DFT results

crystal & symmetry & system & method & remark & formation energy [eV] \\
\hline
tetragonal BeO$_2$Zn & I$\bar{4}$2d & neutral missing Zn atom ($\mathrm{v_{Zn}}$), 32 atoms per supercell, pure elements as reference & PBE & - & 4.67 \\
D019 MoRh$_3$ & - & neutral missing Mo atom ($\mathrm{v_{Mo}}$), Mo-rich limit, 24-atom supercell & PBE & - & 2.43 \\
tetragonal GeHf$_2$O$_8$Si & I$\bar{4}$ & neutral missing O atom ($\mathrm{v_{O}}$) (next to 1 Ge), 24 atoms per supercell, pure elements as reference & LDA & doubtful: it includes the strain energy of another functional's geometry & 4.47 \\
dhcp Al & P63/mmc & neutral Al interstitial, 36-atom cell, from the pure elements & WC & doubtful: it includes the strain energy of another functional's geometry & 3.67 \\
rock-salt tantalum carbide & - & neutral missing Ta atom ($\mathrm{v_{Ta}}$), Ta-rich limit, 32-atom supercell & PBE & - & 4.03 \\
trigonal Cu$_2$GaO$_4$Sc & P$\bar{3}$m1 & neutral missing Ga atom ($\mathrm{v_{Ga}}$), 32 atoms per supercell, pure elements as reference & PW91 & doubtful: it includes the strain energy of another functional's geometry & 6.63 \\
tetragonal MoO$_{12}$W$_3$ & P4 & neutral missing O atom ($\mathrm{v_{O}}$) (site 3 of 6), 32 atoms per supercell, pure elements as reference & PBEsol & - & 2.65 \\
monoclinic MgN$_4$Si$_2$Zn & P2$_1$ & neutral missing N atom ($\mathrm{v_{N}}$) (site 4 of 4), 32 atoms per supercell, pure elements as reference & r2SCAN+D4 & doubtful: it includes the strain energy of another functional's geometry & 6.06 \\
SnGeO2 & P4/nmm & neutral Ge-on-Sn antisite, 32-atom cell, from the pure elements & rev-vdW-DF2 & - & 0.42 \\
hexagonal C$_2$NbTa & P$\bar{6}$m2 & neutral missing Nb atom ($\mathrm{v_{Nb}}$), 32 atoms per supercell, pure elements as reference & PBE & doubtful: it includes the strain energy of another functional's geometry & 4.46 \\
Ge3Si5 & R3m & neutral Si-on-Ge antisite (site 3 of 3), 32-atom cell, Si-rich & PET-MAD-S 1.6 (machine-learned potential) & - & -0.01 \\
trigonal InN$_3$ScY & P3m1 & neutral antisite Sc on the Y sublattice ($\mathrm{Sc_{Y}}$), 24 atoms per supercell, pure elements as reference & PET-MAD-S 1.6 (machine-learned potential) & - & -0.28 \\
orthorhombic cadmium diphosphide & - & neutral interstitial P ($\mathrm{P_{i}}$), Cd-rich limit, 24-atom supercell & AM05 & doubtful: it includes the strain energy of another functional's geometry & 2.01 \\
trigonal Al$_3$As$_2$P$_3$SbTl$_3$ & P31m & neutral antisite As on the Tl sublattice ($\mathrm{As_{Tl}}$) (next to 1 As and 3 P), 36 atoms per supercell, pure elements as reference & PBEsol & - & 0.71 \\
Ge3Si & R3m & neutral Si interstitial, 28-atom cell, Ge-rich & PET-OMAD-S (machine-learned potential) & - & 2.97 \\
tetragonal germanium monoxide (GeO) & P4/nmm & neutral missing O atom ($\mathrm{v_{O}}$), Ge-rich limit, 32-atom supercell & r2SCAN+rVV10 & doubtful: the cell's symmetry or starting geometry may have kept it from a lower structure & 2.10 \\